First-principles data

* MnAg3 (Pm-3m): DFT-r2SCAN modulus of elasticity in shear 32 GPa, tensile modulus 86 GPa
* CoFeO2(OH)2 (C2/m, no. 12): r2SCAN+rVV10 modulus of elasticity in shear 54 GPa, tensile modulus 142 GPa
* TlAg3S2 (P-3m1): DFT-r2SCAN modulus of elasticity in shear 8 GPa, tensile modulus 20 GPa
* Hg3ZnS4 (P3121, no. 152): r2SCAN+rVV10 modulus of elasticity in shear 19 GPa, tensile modulus 50 GPa
* InAl3N4 (P-43m, no. 215): DFT-r2SCAN modulus of elasticity in shear 105 GPa, tensile modulus 266 GPa
* beta-Cu2V2O7 (C2/c, no. 15): r2SCAN+U modulus of elasticity in shear 30 GPa, tensile modulus 81 GPa
* MnNi2Al3 (P-3m1, no. 164): DFT-r2SCAN modulus of elasticity in shear 55 GPa, tensile modulus 147 GPa
* CaLuAlSi2 (Pnma, no. 62): DFT-r2SCAN modulus of elasticity in shear 64 GPa, tensile modulus 152 GPa
* Hf3ZrO (P3m1, no. 156): DFT-PBEsol modulus of elasticity in shear 48 GPa, tensile modulus 128 GPa
* ScPt2In2 (P63/mmc, no. 194): DFT-r2SCAN modulus of elasticity in shear 11 GPa, tensile modulus 32 GPa
* BeMoO4 (P3121, no. 152): DFT-r2SCAN modulus of elasticity in shear 21 GPa, tensile modulus 43 GPa
* NiO2 (P2/m, no. 10): DFT-r2SCAN modulus of elasticity in shear 94 GPa, tensile modulus 237 GPa